Sr2Au2Ge3 [P21/m] was studied in DFT (PBEsol), where its D(E) averaged from about 0.4 eV below to about 0.4 eV above E_F equals 0.343 states/eV per atom.
Within PET-OMat-S (machine-learned potential), In8Ge2Sb4SeS [Amm2] is found to have an isotropic aggregate V_S of 1.875 km s⁻¹ and an elastic Debye temperature θ_D of 193.8 K.
A neutral nickel monovacancy (next to 1 Ge and 11 Ni) in Ni8Ge [I4/mmm] (cell size N_atoms = 27) was studied in DFT (PBEsol) (remark: doubtful: the average over energy may be far from the value at the Fermi level itself, and can even change the other way), where its degree of spin polarisation around E_F equals -29.52 %.
Within DFT (r2SCAN), RbMoBr6 [R-3m] is found to have a mean atomic volume of 33 Å^3/atom.
A neutral copper monovacancy in Y3Cu2Ga7 [C2/m] (cell size N_atoms = 36) was studied in DFT (r2SCAN), where its D(E) averaged from about 0.4 eV below to about 0.4 eV above E_F equals 0.336 states/eV per atom.
Within r²SCAN+SOC, the Ba6Mg2In (100) surface [Fmmm] (12.1 Å thick) is found to have a D(E) averaged from about 0.2 eV below to about 0.2 eV above E_F of 1.036 states/eV per atom.
Within DFT (r2SCAN), the KAuCdS2 (010) surface [P2/c] (21.4 Å thick) is found to have an ionization potential of 5.1 eV.
Cd substituting for In in Hf3InN2 [P63/mmc] (1 in 6) was studied in hybrid DFT (HSE06), where its D(E) averaged from about 0.4 eV below to about 0.4 eV above E_F equals 0.377 states/eV per atom.
Within DFT (LDA), Cd2HgZn3Te6 [P31m] is found to have a m_e* of 0.06 mₑ.
BaAg2AlSe4 [I222] was studied in DFT (PBEsol), where its mean atomic volume equals 25 Å^3/atom.
the TiAu4 (100) surface [I4/m] (9.7 Å thick) was studied in DFT (r2SCAN), where its D(E) averaged from about 0.2 eV below to about 0.2 eV above E_F equals 0.588 states/eV per atom.
antimony oxysulfide [Cmc21] was studied in rVV10 (remark: doubtful: it includes the strain energy of another functional's geometry), where its enthalpy of formation equals -0.6 eV atom⁻¹.
Within DFT (PBEsol), the ScZr2Rh4Zn (11-20) surface [R-3m] (9.0 Å thick) is found to have a surface energy of 1.8 J/m².
Within BEEF-vdW, the ScNiAlN (101) surface [P4/nmm] (9.4 Å thick) is found to have a work function φ of 3.9 eV.
Within DFT (PBEsol), a neutral sodium monovacancy (next to 2 F and 5 O) in Na2SVO4F3 [P-1] (cell size N_atoms = 44) is found to have a calculated widest band gap in the vicinity of the Fermi level of 1.560 eV and a calculated energy separation between the highest filled and lowest empty states of 0.000 eV.
LuAgTe2 [P-421m] was studied in AM05, where its calculated lowest direct bandgap equals 0.808 eV.
Tungsten replacing titanium in TiAg4 [C2/m] (site fraction 1/6) was studied in DFT (PBEsol), where its substitution energy equals 3.3 eV.
A neutral Sn vacancy (4-fold site) in Pd6AuSn12 [R-3] (38-atom cell, from the pure elements) was studied in PET-OMAD-S (machine-learned potential), where its defect formation energy equals 1.7 eV.
the Mn2Pd3Au6 (001) surface [C2/m] (9.8 Å thick) was studied in PBEsol+SOC, where its magnetization M equals 0.8 μB/atom.
N substituting for O (next to 2 Ge and 1 Pd) in a sheet of Pd2GeO6 (1 in 30) was studied in DFT (PBEsol), where its substitution energy equals 3.9 eV.
Within hybrid DFT (HSE06), the LaAuO (11-20) surface [R-3m] (6.1 Å thick) is found to have a surface energy of 0.6 J/m².
Within WC, the (100) surface of Cu5Sn [Cmmm] (7.6 Å film) is found to have a D(E) averaged from about 0.2 eV below to about 0.2 eV above E_F of 0.300 states/eV per atom.
the LaZrNbN3 (010) surface [P21/m] (9.9 Å thick) was studied in r²SCAN+SOC, where its calculated energy gap equals 0.0 eV.
Within DFT (PBEsol), zinc replacing nickel in TiNiAg [I4mm] (site fraction 1/9) is found to have a D(E) averaged from about 0.4 eV below to about 0.4 eV above E_F of 0.549 states/eV per atom.